Computed values

compound & symmetry & case & method & remark & result \\
\hline
Mo & Im-3m & H$_{\mathrm{i}}$ migration & r²SCAN & this method missed its lab check on activation energies & activation barrier for 3D migration neglecting zero-point vibrational energy 0.17 eV; ZPE-corrected migration barrier for 3D diffusion 0.13 eV \\
alpha-quartz SiO$_2$ & P3$_2$21 & C–Hf defect pair (CSi–HfSi), charge 0, C1 symmetry, local vibrational mode: the highest of 5, in a phonon gap & r²SCAN & its lab check passed, but had no case like this; the structure may be metastable in r2SCAN & change in harmonic wavenumber when the defect's carbon-12 atom is replaced by carbon-13 -15.2 cm^-1 \\
gaseous Sn(NMe2)⁺ & - & singlet, cation of: (dimethylamido)tin & ωB97X-D3(BJ) & - & energy of zero-point vibrations 2.235 eV \\
amorphous multicomponent oxide with In, Ga and Zn cations in a mole ratio of 1:1:2 & - & Zn atom (bonded to 4 O; 3.11 Å from the defect) at interstitial H (charge +1; as a hydroxyl; nearest metals Zn at 2.2 Å, Zn at 2.5 Å, In at 2.6 Å, In at 2.8 Å and In at 2.8 Å) & r²SCAN & such values missed their lab check; a learned potential made the glass & ⁶⁷Zn NMR quadrupolar coupling parameter C_Q 38.6 MHz; EFG tensor asymmetry 0.39 \\
the gas-phase dissociation SnFCl2⁺ → SnFCl + Cl⁺ & - & - & ωB97M-V//ωB97X-D3(BJ) & not checked against measurements & ΔE of dissociation at 0 K 5.66 eV \\
Si-C cleavage by H$_3$PO$_4$(aq) in Si(OH)$_3$-CH$_2$SiH$_3$ (cluster model for SiC or SiCO) & - & 3 further explicit waters, etchant at 1 mol/L, dissociative path & ωB97M-V/SMD//B3LYP-D4 & this method missed its lab check; in ωB97M-V/SMD it lies below a neighboring minimum, so is no barrier from that side & Gibbs free energy of the first transition state (H transfer) relative to the separated reactants at 25 °C 147.2 kJ mol⁻¹; Gibbs free energy change ΔG on going from the separated reactants to the second TS (Si–C scission and hydrogen transfer) at 25 °C 135.0 kJ mol⁻¹; G(TS3, H transfer) − G(isolated reactants) at 25 °C 124.3 kJ mol⁻¹ \\
the reaction Ta(C2H4)Cl4* → TaCl4* + C2H4* on Al-terminated Al3Ta(110) & - & - & harmonic transition-state theory on r2SCAN+rVV10//rev-vdW-DF2 & the same calculation in rev-vdW-DF2 missed its lab check on barriers & lg(k$_{fwd}$/s⁻¹) at 200 °C 6.3; lg(k$_{fwd}$/s⁻¹) at 300 °C 7.6; lg(k$_{fwd}$/s⁻¹) at 400 °C 8.5 \\
low-k organosilicate glass (SiCOH) with a 2:3 CH3:Si ratio (Si$_{27}$C$_{18}$O$_{45}$H$_{54}$ supercell) & - & one H2O molecule, at one cell's bottleneck, centred 2 Å from the nearest atom of the undisturbed glass, closest contact H to H 2.08 Å & rev-vdW-DF2 on r2SCAN+rVV10 geometries & not checked against measurements; the glass is a bond-switching model; a lower path may be missing & permeation barrier (highest point on the lowest-barrier path through the glass, relative to the free gas) 0.02 eV; E$_{TS}$ − E$_{min}$ for diffusion (TS: highest point of the easiest path through the glass, min: lowest-energy site) 0.56 eV \\
O-site N in amorphous In-Zn mixed oxide ([In]:[Zn] = 1:5) & - & at an O site originally bonded to Zn at 1.95 Å, Zn at 1.96 Å, Zn at 1.96 Å, Zn at 2.01 Å & HSE06 & a learned potential made the glass; not checked against measurements, and a related check on crystals missed; one site in one model & O-vacancy filling reaction energy vs. ½N$_2$ (q$_{empty}$ = 0, q$_{filled}$ = -1, E$_F$ at CBM, favorable below zero) 0.39 eV; O-vacancy filling reaction energy vs. ½N$_2$ (q$_{empty}$ = +2, q$_{filled}$ = -1, E$_F$ at CBM, favorable below zero) 1.08 eV \\
isolated system of one neutral fluorine atom and one neutral bismuth atom & - & lowest electronic state found, relative to the separate atoms & scalar-relativistic MP2 & not checked against measurements; lacks spin-orbit coupling, which matters here & E$_{int}$ at R = 0.9 Å 149.6 eV; E$_{int}$ at R = 1 Å 93.78 eV; E$_{int}$ at R = 1.1 Å 56.89 eV; E$_{int}$ at R = 1.2 Å 33.26 eV; E$_{int}$ at R = 1.3 Å 18.34 eV; E$_{int}$ at R = 1.4 Å 9.031 eV \\
gaseous Mo(CO)(PF3) & - & name: carbonyl(trifluorophosphine)molybdenum & binary-encounter-Bethe (BEB) theory on Hartree-Fock orbitals with an ωB97M-V threshold & not checked against measurements; Hartree-Fock's electronic state may differ from DFT's; a ground state's spin is unsure & total electron-impact ionization cross section at the peak 13.7 Å²; position of the maximum in the electron ionisation cross-section 90 eV \\
gas-phase dissociative electron attachment e⁻ + pyrrolidine → NC4H8⁻ + H & - & - & r2SCAN-D4//ωB97X-D3(BJ) & not checked against measurements & thermochemical threshold at 0 K 3.13 eV \\
a free-standing (110) film of 8 cation layers cut from tetragonal (P42/nmc) HfO2 & - & indexed on a 3.6 × 3.6 × 5.2 Å cell, with 2 × (O replaced by 2 F) on each face per 26 Å² cell & r2SCAN+rVV10 & not checked against measurements; it may have no barrier to the lower form; only metastable & interlayer spacing between cation layers 1 and 2 (numbered from the surface with the higher vacuum level) 2.690 Å; interlayer spacing between cation layers 2 and 3 (numbered from the surface with the higher vacuum level) 2.361 Å; interlayer spacing between cation layers 3 and 4 (numbered from the surface with the higher vacuum level) 2.680 Å; interlayer spacing between cation layers 4 and 5 (numbered from the surface with the higher vacuum level) 2.459 Å; interlayer spacing between cation layers 5 and 6 (numbered from the surface with the higher vacuum level) 2.533 Å; interlayer spacing between cation layers 6 and 7 (numbered from the surface with the higher vacuum level) 2.474 Å \\
Si(100)-(2×1), with one Cl on each dimer atom & - & etch step (*Si)2GeCl2 + Cl2(g) → (*Si)GeCl3 + *SiCl (Cl2 breaking the Ge-Si back bond; once the site has reacted with 1 Cl2; Ge in place of the reacting Si atom), 1.18 nm² cell & r2SCAN+rVV10 & includes the strain of a crowded layer & Ge-Cl separation at the saddle point (bond formed in the reaction) 4.46 Å; Si-Cl separation at the saddle point (bond formed in the reaction) 2.99 Å; Cl-Cl distance at the transition state, a bond that the reaction breaks 2.10 Å; Ge-Si separation at the saddle point (bond broken in the reaction) 2.69 Å; lower bound on ν‡, the imaginary frequency at the saddle point 43 cm^-1 \\
[Cu(H$_2$O)$_4$]⁺(aq) + CH$_5$N(aq) ⇌ [Cu(CH$_5$N)(H$_2$O)$_3$]⁺(aq) + H$_2$O & - & ligand, in any protonation state: methylamine & r2SCAN-D4/SMD//B3LYP-D4 with 12 explicit outer waters & the same calculation in ωB97M-V/SMD missed its lab check; the method's mean absolute error on like measurements is 1.9 log units & log K for binding at 25 °C 7.0 \\
gas-phase ligand exchange Ir(acac)(cod) + Si2H6 → IrH(cod) + CH3C(O)CHC(CH3)OSiH2SiH3 & - & acac: acetylacetonate, cod: 1,5-cyclooctadiene & ωB97X-D3(BJ) & - & Δ$_r$S(298 K, 1 bar) 42.5 J/(mol K); change in zero-point energy on reaction 0.3 kJ mol⁻¹ \\
magnesium and titanium co-doped AlN, rocksalt phase, at 4.17% and 4.17% of the cation sites, respectively & - & stress-free, one quasi-random Al44Mg2Ti2N48 cell & HSE06 on r2SCAN+rVV10 geometries & not checked against measurements & valence band edge relative to the wurtzite VBM, with levels aligned at the anions 0.77 eV; CBO with respect to the wurtzite phase (anion-aligned, positive if higher than in wurtzite) -0.68 eV \\
ordinary Si–O bond in the vicinity of the interface of amorphous La$_2$O$_3$ on amorphous SiO$_2$ & - & 2.7 Å into the amorphous SiO2 from interface 1, total charge 0, reaction: Si-O + H2 → Si-H + H-O & HSE06 + transition-state theory with a kT/h prefactor & one path at one site in one model; may include a change elsewhere in the stack; not checked against measurements & base-10 logarithm of the zero-point-corrected forward rate in s⁻¹ at 125 °C -10.2; base-10 logarithm of the zero-point-corrected forward rate in s⁻¹ at 400 °C -0.5; log10(k$_{reverse}$ [s⁻¹]) at 125 °C, incl. ZPE -8.9; log10(k$_{reverse}$ [s⁻¹]) at 400 °C, incl. ZPE 0.3 \\
amorphous oxide of Ga and Zn in the atomic ratio 1:2 & - & Zn atom (neighbours O at 1.88, 1.95, 2.03 and 2.07 Å; H at 1.92 Å; nearest metal Zn at 2.81 Å; 1.92 Å from the defect) at interstitial H (charge 0; as H on metal; nearest metals Zn at 1.7 Å, Zn at 1.9 Å, Zn at 2.9 Å, Zn at 3.0 Å and Ga at 3.1 Å) & HSE06 on r2SCAN geometries & a learned potential made the glass; this form is never the stable one in HSE06 & integrated s spin density within the atom's PAW sphere -0.008 electrons; α minus β p-electron population in the atom's PAW sphere 0.002 electrons; local d spin magnetization in the PAW sphere 0.044 electrons \\
Si$_{0.5}$Ge$_{0.5}$(100)-(2×1) surface, each dimer atom capped by one H & - & etch step (*Ge)2(*SiH)GeH + HCl(g) → (*Ge)2GeHCl + *SiH2 (HCl breaking the Ge-Si dimer bond), 1.22 nm² cell & transition-state theory on r2SCAN+rVV10 & this method missed its lab check on barriers; one random arrangement of the alloy & log10 of the rate in s⁻¹ at which a free site reacts over the barrier with the gas at 1 Torr, 25 °C -15.8; log10 of the rate in s⁻¹ at which a free site reacts over the barrier with the gas at 1 Torr, 250 °C -7.7; log10 of the rate in s⁻¹ at which a free site reacts over the barrier with the gas at 1 Torr, 600 °C -3.2; log10(k/s⁻¹) from the adsorbed state at 25 °C -9.8 \\
[TiF(H$_2$O)$_5$]2+ in water & - & octahedral, doublet & B3LYP-D4/C-PCM with no outer waters & - & O–H bond length for the most positively charged H 0.972 Å; ZPE 326.3 kJ mol⁻¹; coordination number of Ti 6 \\
intermediate in the aqueous cleavage of the Si-H bond of Si(GeH3)(OH)2-H (a cluster model of SiGe) by OH⁻ & - & 3 further explicit waters, etchant at 1 mol/L, associative path; at this point: adduct & B3LYP-D4/C-PCM & - & Si–H_LG distance (LG: leaving group) 1.496 Å \\
bare Mo(110) versus methylated amorphous SiO2 (a model of SiOCH), with 2.8 Si-CH3 and 1.4 OH per nm² & - & initial uptake of MoCl5 after the inhibitor ethanol (100 Pa; a layer with a one-molecule gap in each cell wherever it stays), precursor at 10 Pa & transition-state theory on r2SCAN+rVV10 (no better than guessing on published processes) & this method missed its lab check on sticking probabilities; first steps on ideal surfaces, not a film's selectivity; one patch of a glass that a learned potential made; the slab may have a lower form; this approach missed its lab check on selectivity; uptake on Mo(110) is rough; uptake on SiOCH is rough & log10 of the relative uptake rate on Mo(110) versus SiOCH at 250 °C 3.3; log10 of the relative uptake rate on Mo(110) versus SiOCH at 400 °C 3.7; log10 of the relative uptake rate on Mo(110) versus SiOCH at 550 °C 3.9 \\
amorphous multicomponent oxide with In, Ga and Zn cations in a mole ratio of 2:3:1 & - & O atom (bonded to 2 In and 2 Ga; to 2 In and 1 Ga without the defect; 3.32 Å from the defect) at an O vacancy holding one H (charge -1; as H on metal; the missing O was bonded to 2 In, 1 Ga and 1 Zn; nearest metals In at 1.5 Å, In at 1.8 Å, In at 2.6 Å, In at 2.8 Å and Ga at 3.4 Å) & HSE06 on r2SCAN geometries & such values missed their lab check; a learned potential made the glass; metals trap two of the electrons, and in HSE06 such forms are almost never as stable as charge +1 & C_Q(¹⁷O) -3.63 MHz \\
gas-phase ion-pair dissociation e⁻ + CoF(CO)$_2$ → Co(CO)$_2$⁺ + F⁻ + e⁻ & - & - & CCSD(T)//ωB97X-D3(BJ) & not checked against measurements & thermochemical threshold at 0 K 8.30 eV \\
aqueous [TiF5(H2O)]²⁻ & - & octahedral, doublet & ωB97M-V/SMD//B3LYP-D4 with no outer waters & - & minimum Ti–F Wiberg bond order 0.42; max Wiberg BO for Ti–F bonds 0.55; Ti–O(H2O) WBI 0.22 \\
amorphous Al$_2$O$_3$/amorphous InGa$_3$Zn$_2$O$_8$ heterostructure & - & In atom (bonded to 5 O at 2.07 to 2.46 Å; 0.4 Å into the amorphous InGa3Zn2O8 from the interface) in a stack & r2SCAN ΔSCF on HSE06 geometries & atoms' shifts narrowly missed their lab check; one small model of the interface & In 3d core-level shift with respect to the mean binding energy in the a-InGa$_3$Zn$_2$O$_8$ interior 0.10 eV \\
indium atom replacing tungsten in a free-standing 2H-WS$_2$ monolayer & - & - & dielectric-dependent range-separated hybrid r2SCAN & such values missed their lab check & trap level E$_t$ − E$_v$ (1−/2−) 2.67 eV; trap depth E$_c$ − E$_t$ (1−/2−) 0.26 eV; vacuum-referenced (-1/-2) charge transition level -3.76 eV \\
clean (111) surface of copper & - & reaction SiMe2(NMe2)2 → C6H17N2Si* + H* (by C-H scission; SiMe2(NMe2)2 = bis(dimethylamino)dimethylsilane), 0.88 nm² cell & RPBE//r2SCAN+rVV10 & r2SCAN+rVV10 missed its lab check on barriers & energy barrier with respect to the adsorbed state 0.20 eV; transition-state level, with the zero of energy at the separated reactants 1.42 eV \\
beta-Si$_3$N$_4$ & P6$_3$/m & Si-site Au (AuSi), charge +1, spin 1, about C1 symmetry, nucleus: N with 3 Si at 1.76 to 1.77 Å, 2.5 Å from the atom with the most spin & HSE06 & - & net p-electron spin within the atom's projector augmented-wave sphere 0.165 electrons \\
NiSi & Pnma & free-standing 0.67 nm thick (010) film, 4 atomic layers, with 3.5 H atoms/nm² adsorbed in an ordered layer on the top face, 300 K, current along [001] & PBEsol on rescaled r2SCAN geometries & not checked against measurements & conductance per unit width in the ballistic limit 2.97 G₀/nm; Sharvin conductance per unit cross section G$_{Sh}$/A 0.346 ×10¹⁵ S/m²; ballistic conductance per area normalized to the bulk value 0.677; conductivity ratio σ/σ$_{bulk}$ assuming equal, constant relaxation times 0.360; fraction of the adsorbate-free film's ballistic conductance along the same lattice direction 0.712 \\
gaseous MoF2(OH)⁻ & - & triplet, anion of: difluoro(hydroxo)molybdenum & B2GP-PLYP-D3(BJ)//ωB97X-D3(BJ) & a ground state's spin is unsure; spin-contaminated & ΔE$_{el}$(triplet → quintet) 0.04 eV \\